Computed values

SrAu2O4 (I41/a), (123) surface; DFT-r2SCAN (remark: may be polar); surface energy 1.57 J/m²
In3Se (R-3m), (10-11) facet; r2SCAN+rVV10; surface energy 0.51 J/m²